compound  space group  system  method  remark  result
ordered Ta₀.₁₂₅Nb₀.₈₇₅  I4/mmm  (100) face, slab thickness = 6.9 Å  GGA-PBEsol  -  work function φ 4.73 eV
Sr₃Cr₂O₈  C2  (100) face, slab thickness = 12.9 Å  GGA-PBEsol  -  work function φ 3.10 eV
La2Cl5At  Pm  neutral At vacancy, 32-atom cell, from the pure elements  GGA-PBEsol  -  E_form 2.64 eV
ScMnGe  I4/mmm  (001) face, slab thickness = 20.1 Å  LDA  doubtful: it includes the strain energy of another functional's geometry  γ_surf 0.99 J m⁻²